Calculated properties

Q: What does rev-vdW-DF2 give for the band of the bend of OH bonded to three Zn (the lower in wavenumber of 2 such; one mode per cell) at the reacting site after the step O-H* + SiMe3(NMe2) → O-SiMe3* + HNMe2 on hydroxylated wz-ZnO(0001) with 5.6 OH per nm² in bridging positions (cell area 1.1 nm²) (remark: such values missed their lab check in r2SCAN+rVV10; the slab has an unscreened polarization field; the product may have lower forms)?
A: The harmonic wavenumber is 520 cm-1.

Q: What does transition-state theory on optB88-vdW//r2SCAN+rVV10 give for the reaction O-H* + IMe → O* and (IMe·H)* (IMe = 1,3-dimethylimidazol-2-ylidene) on amorphous SiO₂ with 4.1×10¹⁴ OH/cm² (at a gas pressure of 10 Pa, in a 1.45 nm² simulation cell) (remark: r2SCAN+rVV10 missed its lab check on sticking probabilities; no saddle was found; one patch of a glass that a learned potential made; the product can fall back, so it assumes a further step that takes 1 s; the reference surface relaxed to a lower form; the slab has a lower form)?
A: The log10 of the net rate per site in s⁻¹, ignoring competing reactions (150 °C) is 4.4, the log10 of the net rate per site in s⁻¹, ignoring competing reactions (250 °C) is 4.4, the log10 of the net rate per site in s⁻¹, ignoring competing reactions (350 °C) is 4.2 and the log10 of the net rate per site in s⁻¹, ignoring competing reactions (450 °C) is 2.4.

Task: estimate the PBEsol + Landauer transport result for the bcc Mo Σ9 (221)[11̄0] symmetrical tilt grain boundary containing Cl (substitutional at Mo site, 3.36 solute atoms/nm²) (remark: the same calculation in r2SCAN missed its lab check on pure metals' clean boundaries; may not be converged).
Answer: specific resistance added to the clean boundary's 0.429 fΩ m², specific resistance 1.28 fΩ m², mean electron reflection probability 61.2 % and Landauer conductance per area 0.4800 ×10¹⁵ S/m²

Task: estimate the r2SCAN meta-GGA result for an O atom (bonded to 3 In; 3.22 Å from the defect) at interstitial H (charge -1; as H on metal; nearest metals In at 1.9 Å, In at 1.9 Å, Zn at 3.5 Å, Zn at 3.5 Å and In at 3.6 Å) in amorphous multicomponent oxide with In, Ga and Zn cations in a mole ratio of 4:2:3 (remark: such values missed their lab check; a learned potential made the glass; usually not the lowest form at this charge; includes a lasting rearrangement of the glass).
Answer: quadrupole coupling C_Q of ¹⁷O 5.34 MHz and field-gradient asymmetry η 0.27

Task: estimate the r2SCAN meta-GGA result for F on O's site in amorphous In-Ga-Zn oxide (In:Ga:Zn = 1:1:2) (charge -1, as a fluoride ion, with two electrons trapped near it, with F bonded to Ga at 1.84 Å, Zn at 2.24 Å) (remark: a learned potential made the glass; the ion has left its site, so it's more like an interstitial near a neutral vacancy).
Answer: highest harmonic wavenumber of the defect's atoms, with the host held 498 cm-1 and Bader charge of that F -0.80 e

Q: What does r2SCAN meta-GGA give for an O atom (bonded to 3 In and 1 Zn; 2.77 Å from the defect) at interstitial H (charge -1; as a hydroxyl; nearest metals Zn at 2.3 Å, Zn at 2.5 Å, In at 2.7 Å, In at 2.9 Å and In at 2.9 Å) in amorphous indium zinc oxide with an atomic In:Zn ratio of 2:1 (remark: not checked against measurements; a learned potential made the glass; it may ionize in a larger cell; metals trap two of the electrons, and in HSE06 such forms are almost never as stable as charge +1; includes a lasting rearrangement of the glass; without the cell's charged background, about 0.2 eV higher per unit of positive charge; with the core hole its sign may differ)?
A: The initial-state O 1s binding-energy shift (relative to its element's mean in the defect-free film) is 0.08 eV and the initial-state O 1s binding-energy shift (relative to the same atom without the defect) is 0.30 eV.

Q: What does r2SCAN + T-matrix give for a F-on-C substitution in 3C-SiC (charge state +3) (remark: not checked against measurements; the defect's scattering is probably a little low; a weak resonance can come from the cell's size; rough, as a distortion around the defect is nearly unstable)?
A: The resonant phonon-scattering frequency is 3.7 THz.

Q: What does HSE06 on r2SCAN geometries give for an O atom (bonded to 2 In, 1 Ga and 1 Zn; to 1 In, 1 Ga and 1 Zn without the defect; 3.39 Å from the defect) at interstitial H (charge -1; as a hydroxyl; nearest metals Zn at 2.4 Å, Zn at 2.4 Å, Ga at 2.6 Å, In at 2.9 Å and In at 3.5 Å) in InGaZnO₄ in a low-density amorphous state at 5.24 g/cm³ (remark: such values missed their lab check; a learned potential made the glass; it may ionize in a larger cell; metals trap two of the electrons, and in HSE06 such forms are almost never as stable as charge +1; the sign means little, as η is near 1)?
A: The quadrupole coupling C_Q of ¹⁷O is -2.57 MHz.

Task: estimate the RPBE on rescaled rev-vdW-DF2 geometries result for substitutional As at a lattice site 0.8 Å below the stepped Ru(101̄5) surface (remark: the same calculation in rev-vdW-DF2 missed its lab check on pure metals).
Answer: substitution energy (As taken from gaseous AsH3 minus 3/2 H2, Ru returned to solid Ru) -1.39 eV and segregation energy (from the like site 3.9 Å deep, negative if this site is favored) -1.84 eV

Task: estimate the B2GP-PLYP-D3(BJ)//ωB97X-D3(BJ) result for the gas-phase dissociative ionization e⁻ + SnMeCl2 → SnMeCl + Cl⁺ + 2 e⁻ (remark: not checked against measurements).
Answer: thermochemical threshold energy at 0 K 15.33 eV

Task: estimate the TASK on r2SCAN geometries result for Ga-substituted SiGe (F-43m, 1.56% Ga occupancy on the Si site, 3.7×10²⁰ cm⁻³) (neutral dopants arranged periodically in an ordered alloy, fixed undoped r2SCAN cell, without spin-orbit interaction) (remark: the same calculation in HSE06 missed its lab check).
Answer: optical effective mass (undoped host with as many holes in rigid bands) 0.273 m_e and unscreened plasma energy (undoped host with as many holes in rigid bands) 1.36 eV

Task: estimate the r2SCAN+rVV10//rev-vdW-DF2 result for the reaction CH3CH(CH3)NC(CH3)(O)NCH(CH3)CH3* → CH3CH(CH3)NC(CH3)(O)NC(CH3)CH3* + H* on Co(0001) (remark: not checked against measurements).
Answer: reaction energy (each species adsorbed separately) -0.06 eV

Task: estimate the DFT (PBEsol) result for randomly distributed Ta vacancies in TaN (P6̄m2) (c = 11.8/100 per lattice site, or 24% relative to Ta sites only) (remark: a cell changed shape, which a film might not allow).
Answer: typical distance from Ta to the nearest Ta 2.82 Å, typical distance from Ta to the nearest N 2.06 Å and typical distance from N to the nearest N 2.66 Å

Task: estimate the r2SCAN+rVV10 result for atomic Cl adsorbed on diamond(100)-(2×1), with one H on each dimer atom (0.99 adsorbates per nm²) (remark: the gap nearly closes, so it's sensitive to the cell and method).
Answer: net Bader charge on the adsorbate -0.46 e, vacuum level shift on adsorption 1.60 eV and magnitude of the adsorbate's Hirshfeld spin moment 0.44 μB

Task: estimate the r2SCAN + Landauer transport result for Ti substituting for Si at the asymmetric 82° grain boundary (-1 3 -2)/(-1 0 1) in C54 TiSi2 (lowest arrangement found, 4.97 antisite atoms per nm², with a the shortest axis and c the longest) (remark: this method missed its lab check on pure metals' clean boundaries; a lower structure may exist; without spin, though a magnetic state lies lower).
Answer: specific resistance 2.29 fΩ m², mean electron reflection probability (incident from the (-1 3 -2) grain) 58.8 %, mean electron reflection probability (incident from the (-1 0 1) grain) 59.8 % and Landauer conductance per area 0.2590 ×10¹⁵ S/m²

Task: estimate the DFT-LDA result for perovskite BaTiO₃:Zr (1 Zr_Ti per 8 f.u.) (R3m phase, no external stress) (remark: not checked against measurements).
Answer: calculated band gap 2.31 eV

Task: estimate the DFT (PBEsol) result for Gd/Nb co-substituted Pca2₁ ZrO₂ (Gd on 6.25% of cation sites, Nb on 6.25% of cation sites) (zero external stress, single Zr₂₈Gd₂Nb₂O₆₄ SQS cell, concerted ferroelectric switching by O migration across the cation layers via Pbcm) (remark: not checked against measurements).
Answer: switching barrier 124.9 meV per formula unit, energy of the reversed state relative to the start, with the dopants left in place 0.7 meV per formula unit and spontaneous polarization (half the charge switched along c) 66.3 μC/cm²

Task: estimate the r2SCAN+rVV10 result for monoclinic (P21/c) ZrO2 with Y on 6.25% of the cation sites and Ta on 6.25% of the cation sites (clamped to the polar phase's (001) plane at +2% biaxial strain, in its own lowest orientation, one quasi-random Zr28Y2Ta2O64 cell) (remark: not checked against measurements).
Answer: mean static permittivity (at fixed strain) 20.0, static permittivity normal to the film (at fixed strain, with its long axis in the film's plane and its twofold axis in the film's plane) 22.7, mean optical permittivity 4.84, lowest principal static permittivity (at fixed strain) 16.6, middle principal static permittivity (at fixed strain) 20.5 and highest principal static permittivity (at fixed strain) 22.8

Q: What does LAK on r2SCAN geometries give for a Zn atom (bonded to 5 O; 3.66 Å from the defect) at interstitial H (charge -1; as H on metal; nearest metals Zn at 1.7 Å, Zn at 1.7 Å, Ga at 2.6 Å, Zn at 2.7 Å and Ga at 3.0 Å) in amorphous In-Ga-Zn oxide (In:Ga:Zn = 1:3:6) (remark: such values missed their lab check; a learned potential made the glass; usually not the lowest form at this charge)?
A: The quadrupole coupling C_Q of ⁶⁷Zn is -20.9 MHz.

Task: estimate the scalar-relativistic LDA result for a single gas-phase pair of neutral Li and C atoms (collision: head-on, energy: CM frame, electronic state: lowest found) (remark: not checked against measurements).
Answer: distance of closest approach (at 1000 eV) 0.1347 Å and distance of closest approach (at 3000 eV) 0.0615 Å

Task: estimate the HSE06 hybrid DFT result for a defect pair of an O-site vacancy and a Sn-on-Hf substitution in monoclinic HfO₂ (P2₁/c) (O site surrounded by 3 Hf atoms averaging 2.08 Å away, m_tot(q = 0) = 0 μB, m_tot(q = -1) = 1 μB) (remark: the host also self-traps holes; such values missed their lab check).
Answer: emission width at 0 K (hole capture at charge -1) 0.44 eV

Task: estimate the PBE0-D3(BJ) on r2SCAN+rVV10 geometries result for the reaction Si-CH3 + H2O → Si-OH + CH4 of one molecule with one Si-CH3 bond in low-k organosilicate glass (SiCOH) with a 2:3 CH3:Si ratio (Si₂₇C₁₈O₄₅H₅₄ supercell) (at a typical Si–C linkage of 1.84 Å, target Si bonded to 3 O and 1 C, leaving C to 3 H and 1 Si, with Si–C–X angles of 109°, 110° and 113°) (remark: not checked against measurements; the glass is a bond-switching model).
Answer: energy of the molecule beside the bond before it reacts (relative to the free gas and the empty glass) -0.34 eV

Q: What does rev-vdW-DF2//r2SCAN+rVV10 give for the reaction O-H* + Hf(NMe2)4 → O-Hf(NMe2)3* + HNMe2 (Hf(NMe2)4 = tetrakis(dimethylamido)hafnium) at a full inhibitor layer of trimethoxy(propyl)silane (bound by Si(nPr)(OMe)3 + H* → SiC5H13O2* + CH4O; 2.0 per nm²), less one molecule per cell, on amorphous WO3 with 4.1 OH per nm² (a model of tungsten's native oxide) (1.46 nm² cell) (remark: not checked against measurements; one patch of a glass that a learned potential made)?
A: The reaction energy (from the separated reactants to the adsorbed products) is -1.69 eV and the reaction energy (from the separated reactants to the separated products) is -1.20 eV.

Q: What does DD-r2SCAN give for a defect pair of a F interstitial and substitutional Sb in Si (lowest-energy structure taken separately for each charge)?
A: The relaxation volume (charge 0) is 19.2 Å³, the slope of the formation energy with tensile biaxial strain in the (001) plane (charge 0) is -150 meV/%, the slope of the formation energy with tensile strain under uniaxial stress along [110] (charge 0, minimum over orientations) is -72 meV/% and the slope of the formation energy with tensile strain under uniaxial stress along [110] (charge 0, maximum over orientations) is -69 meV/%.

Q: What does scalar-relativistic r2SCAN give for a single gas-phase pair of neutral B and C atoms (screened-to-unscreened ratio of the internuclear potential, for the lowest state found) (remark: not checked against measurements)?
A: The screening function (1.2 Å apart) is -0.00866.

Task: estimate the r2SCAN meta-GGA result for an O vacancy holding one H (charge 0; as H on metal; the missing O was bonded to 2 In and 2 Zn; nearest metals Zn at 1.9 Å, In at 2.1 Å, In at 2.3 Å, Zn at 2.4 Å and Ga at 2.7 Å) in amorphous multicomponent oxide with In, Ga and Zn cations in a mole ratio of 2:1:2 (remark: not checked against measurements; a learned potential made the glass; it may ionize in a larger cell; this form is never the stable one in HSE06).
Answer: standard deviation of the whole ESR pattern from In, Ga and H hyperfine splittings 97.1 mT, standard deviation of the whole ESR pattern from In, Ga and H hyperfine splittings (without the nucleus that adds most) 15.4 mT and participation ratio of the spin (as a share of a cell of about 160 atoms) 0.042

Task: estimate the r2SCAN-D4/SMD//B3LYP-D4 result for the aqueous cleavage of the Si-Si bond of Si(SiH3)2(OH)-SiH3 (a cluster model of silicon) by water (helped by NH3) (3 further explicit waters, etchant at 1 mol/L, associative path) (remark: this method missed its lab check; rough, as its top isn't a saddle).
Answer: Gibbs energy barrier at 25 °C (largest rise from the reactants or any minimum reached first) 80.4 kJ/mol and log10 of the Eyring rate per bond in s⁻¹ (25 °C, 1 mol/L of etchant) -1.3

Q: What does r2SCAN-D4/SMD//B3LYP-D4 give for the aqueous reaction HF + Ge(OH)3(SnH3) → GeF(OH)3 + SnH4 (undissociated molecules at 1 mol/L in pure water, no explicit solvent) (remark: checked against only a few measurements; the continuum hydrates HF too weakly)?
A: The Gibbs energy of reaction at 25 °C is -21.0 kJ/mol.

Task: estimate the DFT (PBEsol) result for B2 CdAg (geometry optimized at the r²SCAN level) (remark: the lattice has imaginary phonons at 295 K in one or more functionals).
Answer: mean Fermi velocity 15.3 ×10⁵ m/s

Q: What does scalar-relativistic Hartree-Fock give for a single gas-phase pair of neutral Se and Bi atoms (zero of energy at infinitely separated atoms, lowest electronic state obtained) (remark: not checked against measurements)?
A: The interaction energy (0.8 Å apart) is 651.9 eV, the interaction energy (0.9 Å apart) is 403.4 eV and the interaction energy (1 Å apart) is 254.1 eV.

Q: What does r2SCAN+rVV10 give for baddeleyite-type (P21/c) HfO₂ with Y substituting 6.25% of the cations, dopant-compensating vacancies on 1.56% of the O sites and additional uncompensated vacancies on 1.56% of the O sites (zero stress, one Hf₃₀Y₂O₆₂ special quasirandom structure (SQS))?
A: The effective coordination number of Y is 6.3, the mean bond length of Y is 2.234 Å, the effective coordination number of Hf is 6.5, the mean bond length of Hf is 2.123 Å, the effective coordination number of O is 3.4 and the mean bond length of O is 2.129 Å.

Task: estimate the LAK on r2SCAN geometries result for a Ga atom (neighbours O at 1.78, 1.82 and 1.91 Å; nearest metal In at 3.09 Å; 1.77 Å from the defect) at an O vacancy (charge +1; the missing O was bonded to 2 In and 1 Ga; nearest metals In at 1.7 Å, Ga at 1.8 Å, In at 2.5 Å, Ga at 2.9 Å and Zn at 3.0 Å) in amorphous In-Ga-Zn oxide (In:Ga:Zn = 2:3:1) (remark: not checked against measurements; a learned potential made the glass; the isotropic part lacks core polarization; this form is never the stable one in HSE06).
Answer: isotropic ⁶⁹Ga hyperfine coupling 697 MHz, principal ⁶⁹Ga hyperfine value (smallest in size) 641 MHz, principal ⁶⁹Ga hyperfine value (middle in size) 646 MHz and principal ⁶⁹Ga hyperfine value (largest in size) 805 MHz